Compound, Symmetry, Theory, Result, experiment
HgInAsSe, R3m, hybrid DFT (HSE06), calculated least direct gap 0.17 eV; density 6.73 g/cm³; energy above competing phases -10 meV/atom, -
CuGe2As3, Cc, hybrid DFT (HSE06), calculated least direct gap 0.16 eV; calculated band gap with spin-orbit coupling 0.05 eV, -
perovskite BiInO3, Pna2_1, hybrid DFT (HSE06), calculated least direct gap 4.31 eV; calculated band gap with spin-orbit coupling 3.75 eV, -
Ag2CuPSe4, I-4, hybrid DFT (HSE06), calculated least direct gap 1.28 eV, -
Mg2CdS3 (magnesium cadmium sulfide), Fdd2, r2SCANh, calculated least direct gap 3.68 eV; calculated band gap with spin-orbit coupling 3.66 eV; density 3.03 g/cm³; energy above competing phases 22 meV/atom, -
chalcopyrite LiInTe2, -, hybrid DFT (HSE06), calculated least direct gap 2.30 eV, "band gap 1.5 eV (tetragonal, direct)"
Ba2ZnO3, C2/c, hybrid DFT (HSE06), calculated least direct gap 4.50 eV; calculated band gap with spin-orbit coupling 4.47 eV, -
ilmenite-type MgSnO3, R-3, hybrid DFT (HSE06), calculated least direct gap 4.77 eV, -
ordered Ba1.5Sr1.5SbN, P6_3/mmc, hybrid DFT (HSE06), calculated least direct gap 1.38 eV, -
Sr2Ca2P2O, I4/mmm, hybrid DFT (HSE06), calculated least direct gap 1.86 eV; calculated band gap with spin-orbit coupling 1.83 eV, -
AlSiP3, Pnma, hybrid DFT (HSE06), calculated least direct gap 1.90 eV, -
CaIn2O4, Fd-3m, hybrid DFT (HSE06), calculated least direct gap 3.56 eV; calculated band gap with spin-orbit coupling 3.56 eV, "CaIn2O4 (Pnma): band gap 3.2 eV (powder, approximate, RuO2-loaded photocatalyst)"